Calculated properties

When Ga4SSe3Te2 [R3m, no. 160] is calculated with rev-vdW-DF2, the volume is 23.2 Å³ per atom. When NiO [R-3m] (+1.5% uniaxial strain along [1-100], other dimensions held) is calculated with DFT-r2SCAN (remark: doubtful), the effective mass of electrons is 1.08 m_0. When Ti2Co4CuRh [P4/mmm, no. 123] (under 7.5 GPa) is calculated with DFT-r2SCAN (remark: doubtful), the net magnetic moment μ is 0.46 μB per atom. We ran DFT-r2SCAN on Ca4Ir2Pt2AlGa [C2, no. 5] and found that its mean density of states in a window of roughly ±0.2 eV centred on EF is 0.427 states/eV per atom. We ran optB88-vdW on LaAuAl [P-6m2] and found that its bulk modulus is 71 GPa. When Ba3SrPd4Te4 [C2, no. 5] (ε_biax = -0.75% in the (010) plane) is calculated with DFT-r2SCAN, the volume is 28.8 Å³ per atom. We ran DSH on orthorhombic InVO4 (under 5 GPa) and found that its calculated lowest direct band-gap energy E_dir is 6.430 eV. We ran DFT-r2SCAN on Pb4Cd2TeSSe4 [C2, no. 5] (under biaxial strain of +1.6% in the (100) plane, other dimensions fixed) and found that its E_strained − E_unstrained is 3.719 meV atom⁻¹ and its mean in-plane stress σ∥ (positive = tensile) is 1.336 GPa.